r2SCAN meta-GGA predicts that a Zn atom (bonded to 4 O; to 5 O without the defect; 2.16 Å from the defect) at an O vacancy holding one H (charge +1; as H on metal; the missing O was bonded to 1 Ga and 2 Zn; nearest metals Ga at 1.7 Å, Zn at 2.2 Å, Zn at 2.3 Å, Ga at 3.2 Å and Ga at 3.4 Å) in glassy InGaZnO$_4$ (remark: not checked against measurements; a learned potential made the glass; without the cell's charged background, about 0.2 eV higher per unit of positive charge; with the core hole its sign may differ) has an initial-state ΔBE(Zn 1s) vs. the Zn mean in the defect-free film of -0.10 eV and a Zn 1s binding energy shift in the initial-state approximation, relative to the same atom without the defect of 0.51 eV.